Computed values

bismuth uranate(011) surface in P2_1/c; r2SCAN (remark: perhaps lowered by a distortion); surface energy γ 0.65 J m⁻²
Sr2RuNbO6 in I4122; SCAN; cell volume per atom 12.5 Å³/atom